DFT results

Compound & Space group & Case & Method & Remark & Result \\
\hline
In1 Pd3 & Pm-3m, no. 221 & +1.6% uniaxial strain along [111] & MS2 & - & volume 15.8 Å³/atom \\
Sc4PtAg3 & P4/mmm & - & PET-OMAD-S (machine-learned potential) & - & lowest optical phonon at the zone centre (negative if imaginary) 57.72 cm⁻¹ \\
Ge1 Ta1 W1 & P-62m, no. 189 & - & DFT (PBEsol) & - & density 15.39 g/cm³; mean distance to the nearest neighbour 2.592 Å; lattice constant a 7.038 Å; lattice constant c 3.300 Å; mean distance from the W site to its 4 nearest neighbours 2.554 Å \\
Ge2 Hf2 Pd4 Si2 Zr1 & Immm, no. 71 & - & DFT (PBEsol) & without LO-TO splitting & highest zone-center phonon 378 cm-1 \\